Computed values

Calculations on the point defect Co_i in Cu15Ni (space group P-6m2, No. 187) with DFT-r2SCAN yield a V(host + one Co atom) − V(host) of 22.6 Å^3 and a change in total magnetic moment of the cell on adding one Co atom of 2.33 μB.
With r2SCAN+rVV10, we obtain for interstitial Co in Cs2Sr3Cl8 (space group C2/m) a V(host + one Co atom) − V(host) of -237.4 Å^3 and a change in total magnetic moment of the cell on adding one Co atom of 1 μB.
With r2SCAN+rVV10, we obtain for interstitial Co in zinc-blende InP (space group F-43m) a V(host + one Co atom) − V(host) of 15.0 Å^3 and a change in total magnetic moment of the cell on adding one Co atom of 1.15 μB.
With DFT-r2SCAN, we obtain for interstitial Co in CuAg (space group P4/nmm) (remark: with one Cu atom pushed out of its site) a V(host + one Co atom) − V(host) of 27.4 Å^3.
Calculations on the point defect Co_i in SrGe4O9 (space group P321, No. 150) with DFT-r2SCAN yield a V(host + one Co atom) − V(host) of 10.9 Å^3 and a change in total magnetic moment of the cell on adding one Co atom of 3 μB.
With DFT-r2SCAN, we obtain for the point defect Co_i in ordered Cd0.8Zn0.2O (space group R3m, No. 160) a V(host + one Co atom) − V(host) of 16.7 Å^3 and a change in total magnetic moment of the cell on adding one Co atom of 3 μB.
With DFT-r2SCAN, we obtain for the point defect Co_i in Al6MgO10 (space group Cm, No. 8) a V(host + one Co atom) − V(host) of 12.2 Å^3 and a change in total magnetic moment of the cell on adding one Co atom of 2.02 μB.
Calculations on interstitial Co in PbZrO3 (space group Pbam) with DFT-r2SCAN yield a V(host + one Co atom) − V(host) of 24.2 Å^3 and a change in total magnetic moment of the cell on adding one Co atom of 1 μB.